HgCo<sub>3</sub>C (Pm-3m) / MACE-MPA-0 (machine-learned potential) / G<sub>VRH</sub>: 81.72 GPa / VRH-averaged elastic modulus E: 213.4 GPa / C11: 310.7 GPa / C12: 118.9 GPa / C44: 73.43 GPa
ZnCdS<sub>2</sub> (Pm), +0.75% isotropic strain within the (001) plane / PBEsol / atomic volume: 22 Å3/atom
GaBNSb (Pmm2) / PBEsol / formation energy: -0.1 eV/atom
cubic TiSrO<sub>3</sub>, +3% equibiaxial strain in (001), other strain components zero / PET-OMat-S (machine-learned potential) / strain energy: 25.52 meV atom⁻¹ / mean in-plane stress σ<sub>∥</sub> (positive = tensile): 10.23 GPa